Q: What does CCSD(T)//ωB97X-D3(BJ) give for SiHCl₃ + SiCl₃ → SiHCl₂ + SiCl₄ (abstraction, gas phase)?
A: The H(products) − H(reactants) at 298 K is 4.7 kJ mol⁻¹.

Q: What does r²SCAN+rVV10 give for one Co atom on free-standing monolayer h-BN with a single B vacancy, at 4% biaxial tension (where it lands, in a periodic sheet of 71 atoms)?
A: The HOMO energy relative to the vacuum level on the atom's side is -5.96 eV and the E_LUMO vs. vacuum level on the side with the atom is -4.10 eV.

Task: estimate the transition-state theory on r²SCAN+rVV10 result for the reaction [C5H7O2]* + MoCl5 → Cl* + [C5H7O2]MoCl4* at a full inhibitor layer of acetylacetone (enol) (bound by Hacac → C5H7O2* + ½ H2; 3.3 per nm²) on clean Mo(110) (1.54 nm² surface unit cell, gas-phase pressure of 10 Pa) (remark: not checked against measurements; each molecule is taken to wait as the bound ion; from a constrained structure, not a true saddle; with estimated vibrations).
Answer: log10 of the reverse rate constant in s⁻¹ at 400 °C 5.0

Q: What does r²SCAN+rVV10 give for yttrium-doped wurtzite AlN (16.7% of cation sites) ((0001) film, ε_xx = ε_yy = -3%, single SQS cell (Al₄₀Y₈N₄₈), single ferroelectric domain) (remark: not checked against measurements)?
A: The stress-form piezoelectric constant (e33) is 1.16 C/m2, the stress-form piezoelectric constant (e31) is -0.84 C/m2, the stress-form piezoelectric constant (e15) is -0.67 C/m2 and the e31,f piezoelectric coefficient of a substrate-clamped film is -1.26 C/m2.

Q: What does PBE0-D3(BJ) on r²SCAN+rVV10 geometries give for one N2 molecule in Si₂N₂O (amorphous) (remark: not checked against measurements; a learned potential made the glass; for the intact gas, which may also react with the glass)?
A: The binding energy at the deepest site in the host (free gas as zero, negative if bound, median across 5 cells) is 0.23 eV.

Task: estimate the HSE06 on r²SCAN geometries result for an O atom (bonded to 1 In, 2 Ga and 1 Zn at 1.87 to 2.17 Å) in amorphous 2:2:1 indium-gallium-zinc oxide (defect-free quenched configuration #5) (remark: such values missed their lab check; a learned potential made the glass).
Answer: ¹⁷O NMR quadrupolar coupling parameter C_Q 2.68 MHz

Task: estimate the rev-vdW-DF2 + harmonic transition-state theory result for H diffusion toward the bulk at the Si-terminated (111) surface of C54 TiSi₂ (axes a < b < c, the most weakly bound atom of an adsorbed layer of 10.3 H atoms/nm² (7 per cell), with the others left on the surface, from its most stable site up to 2.15 Å deep to that 2.15 to 4.3 Å deep, no tunneling) (remark: not checked against measurements; the clean surface is partly reconstructed; the shallow and deep sites lie at nearly one depth; the layer reconstructs the surface, and other reconstructions may be lower).
Answer: log₁₀(k/s⁻¹) at 200 °C 12.6, log₁₀(k/s⁻¹) at 300 °C 12.7 and log₁₀(k/s⁻¹) at 400 °C 12.7

Task: estimate the transition-state theory on optB88-vdW//r²SCAN+rVV10 result for the reaction Mo(PhEt)2 → C16H19Mo* + H* (by C-H scission; Mo(PhEt)2 = bis(ethylbenzene)molybdenum) at a full inhibitor layer of trimethoxy(propyl)silane (bound by Si(nPr)(OMe)3 → SiC5H13O2* + CH2O* + ½ H2; 2.0 per nm²), less one molecule per cell, on clean W(110) (1.48 nm² surface unit cell, gas-phase pressure of 10 Pa) (remark: not checked against measurements; from a constrained structure, not a true saddle; the reference layer relaxed to a lower form; with estimated vibrations).
Answer: log10 of the reverse rate constant in s⁻¹ at 250 °C 7.6 and log10 of the reactive uptake coefficient at 250 °C 0.0

Task: estimate the r2SCAN result for the vacancy-nitrogen pair (VO–NO) in monoclinic hafnium oxide (charge +3, at a 3-fold site of O, C1 symmetry, atom: the defect's N, with 1 O and 3 Hf as neighbours).
Answer: Einstein wavenumber ν̃_E in the stiffest direction with the remaining atoms held fixed 660 cm⁻¹, second-highest vibrational wavenumber from the single-atom partial Hessian (all other atoms frozen) 590 cm⁻¹ and lowest vibrational wavenumber from the single-atom partial Hessian (all other atoms frozen) 374 cm⁻¹

Task: estimate the HSE06 result for the vacancy-magnesium pair (VZn–MgZn) in IGZO (space group P2/m) (Ga and Zn ordered in rows, charge -1, spin 1/2, about C1 symmetry, nucleus: Mg with 5 O at 1.98 to 2.09 Å, part of the defect, 4.02 Å from the atom with the most spin) (remark: this charge is never the stable one; the isotropic part lacks core polarization).
Answer: isotropic hyperfine constant a(²⁵Mg) 0.02 MHz and anisotropic ²⁵Mg hyperfine coupling constant b (A∥ = a + 2b) -0.06 MHz

Q: What does transition-state theory on optB88-vdW//r²SCAN+rVV10 give for the reaction [C2H3O2]* + Mo(cht)(CO)3 → [C2H3O2]Mo(cht)(CO)2* + CO (Mo(cht)(CO)3 = tricarbonyl(cycloheptatriene)molybdenum) at a full inhibitor layer of acetic acid (bound by AcOH + OH* → C2H3O2* + H2O; 3.4 per nm²) on amorphous SiO₂ with 4.1 OH/nm² (1.45 nm² surface unit cell, gas-phase pressure of 10 Pa) (remark: not checked against measurements; an unconfirmed saddle; one patch of a glass that a learned potential made; the slab has a lower form; with estimated vibrations)?
A: The log10 of the site-normalised net rate (s⁻¹) at 150 °C, parallel reactions not considered is -8.7, the log10 of the site-normalised net rate (s⁻¹) at 250 °C, parallel reactions not considered is -7.2 and the log10 of the site-normalised net rate (s⁻¹) at 350 °C, parallel reactions not considered is -6.2.

Task: estimate the HSE06 result for an O vacancy with 2 neighboring O replaced by 2 N, near the a-Al₂O₃/a-InGaZnO₄ interface (distance from interface 1 into the amorphous InGaZnO₄: 1.5 Å) (remark: one site in one model; shallow levels aren't counted; the defect moves or rebonds away from this site).
Answer: q(E_F = E_VBM), a-InGaZnO₄ 4 e and stable defect charge for the Fermi level at the bottom of the conduction band of amorphous InGaZnO₄ 0.00 e